{"compound": "cristobalite-like GeSe2", "space_group": "No. 122", "system": "Ar in an interstitial position", "method": "r²SCAN+rVV10", "remark": "this charge state isn't settled", "d_min(Ar–Se), q = +2 [angstrom]": 2.77, "d_min(Ar–Se), q = 0 [angstrom]": 2.94, "d_min(Ar–Se), q = -2 [angstrom]": 3.02}